Computed values

Ce3LaN [Pm-3m, no. 221]
functional: PBE
calculated density: 7.77 g/cm3
ΔE vs. competing phases: 87 meV/atom
atomization energy per atom: 5.03 eV per atom
total density of states (TDOS) at EF: 1.84 per eV per atom

Mn3RhAl4 [P4/mmm]
functional: r²SCAN
calculated density: 5.68 g/cm3
ΔE vs. competing phases: 27 meV/atom
atomization energy per atom: 4.20 eV per atom
total density of states (TDOS) at EF: 0.38 per eV per atom

SrZrF6 (strontium hexafluorozirconate) [P4_2/m, no. 84]
functional: r²SCAN
calculated density: 4.01 g/cm3
ΔE vs. competing phases: 45 meV/atom
atomization energy per atom: 5.71 eV per atom

Al2KH7 [P4/mmm, no. 123]
functional: PBEsol
calculated density: 1.51 g/cm3